Simulation summary

- V6O7 (R-3): DFT (r2SCAN) average volume per atom 10.0 Å3/atom